Calculated properties

hexagonal Zr-Ga compound ZrGa₂ (P6₃/mmc) by r2SCAN -> shear modulus 81 GPa, Young's modulus 200 GPa